First-principles data

## SiO$_2$(101) surface (α-cristobalite) bearing 4.9 OH/nm² as single silanols, reaction O-SiMe3* + Hf(NEtMe)4 → O-Hf(NEtMe)3* + SiMe3(NEtMe) (inhibitor's displacement; following O-H* + SiMe3(NMe2) → O-SiMe3* + HNMe2; the grafted Si is bonded to one O of the surface), 1.63 nm² cell
ωB97M-V//r²SCAN+rVV10 results
remark: not checked against measurements; includes a rearrangement after desorption; other bonds change too
energy cost of desorbing the gaseous product from the surface: -0.99 eV